| formula | space group | case | theory | lattice parameter along the a axis [angstrom] | unit cell dimension c [angstrom] | density [g/cm³] | average nearest-neighbor distance ⟨dNN⟩ [angstrom] |
|---|---|---|---|---|---|---|---|
| Co5Pd3 | R3m, No. 160 | spin-unpolarized | r2SCAN | 2.581 | 49.88 | 10.63 | 2.481 |